Computed values

Calculations on NH2 adsorbed on Si-terminated ZrSi2(021) (axes c < a < b) with r²SCAN+rVV10//rev-vdW-DF2 (remark: the same calculation in rev-vdW-DF2 missed its lab check) yield a formation energy ΔE<sub>f</sub> with respect to gaseous NH<sub>3</sub> and H<sub>2</sub> of -1.60 eV. Calculations on RuHCl₃* → RuCl₃* + H* on Ru(0001) with r²SCAN+rVV10//rev-vdW-DF2 (remark: the same calculation in rev-vdW-DF2 missed its lab check) yield a barrier height from the adsorbed reactant to the transition state of 0.55 eV. With r2SCAN meta-GGA, we obtain for H trapped at a vacancy of Pt in cubic platinum dialuminide in Fm-3m, no. 225 (H coordinated by 2 Al) a Bader charge on H of -0.90 e and a QTAIM atomic basin volume of H of 10.2 Å^3. Calculations on the reaction O-AlMe2* + H2O → O-AlMe(OH)* + CH4 (co-reactant's ligand exchange; following O-H* + AlMe3 → O-AlMe2* + CH4; the grafted Al is bonded to one O and one OH of the surface) on a-InGaZnO<sub>4</sub> surface, OH coverage 6.9 nm⁻² (1.16 nm² supercell) with HSE06-D3(BJ)//r²SCAN+rVV10 (remark: not checked against measurements; one patch of a glass that a learned potential made) yield an adsorption energy prior to reaction, negative for binding of -0.77 eV and an energy of the separated products relative to the separated reactants, at the best site found of -1.64 eV. Calculations on an In atom (bonded to 6 O; 3.99 Å from the defect) at an O vacancy holding one H (charge -1; as H on metal; the missing O was bonded to 3 In and 1 Zn; nearest metals Zn at 1.7 Å, In at 2.1 Å, In at 2.4 Å, In at 2.5 Å and In at 3.5 Å) in amorphous In-Ga-Zn oxide (In:Ga:Zn = 3:1:2) with LAK on r²SCAN geometries (remark: such values missed their lab check, which had only other elements; a learned potential made the glass; it may ionize in a larger cell; metals trap two of the electrons, and in HSE06 such forms are almost never as stable as charge +1) yield a ¹¹⁵In NMR quadrupolar coupling parameter C_Q of 59 MHz. With HSE06 on r²SCAN+rVV10 geometries, we obtain for a vacuum-separated ZrO<sub>2</sub> (010) slab containing 2 cation planes and constructed from the non-centrosymmetric orthorhombic structure (space group Pca2_1) (unpassivated film, lattice optimized in the film plane, pre-relaxation areas, c is the polar axis) (remark: not checked against measurements; the film left that phase as it relaxed, and what it became depends on the search) a slab energy in excess of the bulk crystal divided by the total area of both surfaces of 0.607 J m⁻², an E − E(bulk monoclinic P21/c) of 570.8 meV per cation and an absolute value of the vacuum-level discontinuity across the film of 0.00 eV. With HSE06-D3(BJ)//r²SCAN+rVV10 with a ωB97M-V cluster correction, we obtain for the etch step H(g) → H (on its neighbour Si), with the surface's Si-Si parted (the first reaction of H• near the Ge-Si back bond of (*Si)2(*SiH)GeH; Ge in place of the reacting Si atom) on dimer-reconstructed Si(100)-(2×1) surface with each dimer atom capped by one H (1.18 nm² supercell) (remark: not checked against measurements) a ΔE<sub>rxn</sub> (separated reactants → product) of -0.97 eV. With ωB97M-V//ωB97X-D3(BJ), we obtain for the gas-phase reaction CoCp(CO) + SiH3OH → CoH(OSiH3)Cp(CO) (second reactant: a molecular model of a lone silanol, in its smallest model; surface modeled: silica) (remark: not checked against measurements) a H(TS) − H(separated reactants) at 298 K on the triplet (S = 1) surface of 121.1 kJ/mol. Calculations on the reaction N-H* + Ru(tmm)(CO)3 → N-Ru(CO)3(tmm·H)* (Ru(tmm)(CO)3 = tricarbonyl(trimethylenemethane)ruthenium) at a full inhibitor layer of trichloro(propyl)silane (bound by Si(nPr)Cl3 + H* → SiC3H7Cl2* + HCl; 2.6 per nm²) on amorphous Si3N4 with 4.3 NH2 and 4.3 NH per nm² (1.16 nm² cell, gas at 10 Pa) with transition-state theory on ωB97M-V//r²SCAN+rVV10 (remark: not checked against measurements; a higher saddle may lie on the way; from a constrained structure, not a true saddle; its edge-sharing tetrahedra may be unusually reactive; one patch of a glass that a learned potential made; the product can fall back, so it assumes a further step that takes 1 s; the slab has a lower form; with estimated vibrations) yield a log10 of the net turnover frequency in s⁻¹ at 150 °C, neglecting competing reactions of -38.2, a log10 of the net turnover frequency in s⁻¹ at 250 °C, neglecting competing reactions of -33.5 and a log10 of the net turnover frequency in s⁻¹ at 350 °C, neglecting competing reactions of -30.3. Calculations on gaseous MoCpH (name: (cyclopentadienyl)hydridomolybdenum) with PBE0-D3(BJ)//ωB97X-D3(BJ) (remark: the singlet is spin-contaminated, so the true gap is probably about twice this; a ground state's spin is unsure) yield an E(singlet) − E(triplet) of 0.25 eV. With r²SCAN on r²SCAN+rVV10 geometries, we obtain for a free-standing (-101) slab of monoclinic (P21/c) HfO<sub>2</sub> with 8 cation layers (double-sided H<sub>2</sub>O adsorption, 2 per side per 35 Å² cell) (remark: the same calculation in r2SCAN+rVV10 missed its lab check) a surface formation energy (mean of both faces, relative to the crystal and free H2O at 0 K) of 0.1 J m⁻² and a mean H<sub>2</sub>O uptake energy per molecule, relative to the adsorbate-free film (negative if downhill) of -1.616 eV. With r²SCAN-D4/SMD//B3LYP-D4 with no outer waters and a literature proton hydration energy, we obtain for the aqueous half-reaction [MoO(OH)3(H2O)] + H2O + e⁻ ⇌ [Mo(OH)5(H2O)]⁻ (remark: the same calculation in ωB97M-V/SMD missed its lab check; the method's mean absolute error on like measurements is 0.26 V) an E° vs SHE of -1.32 V.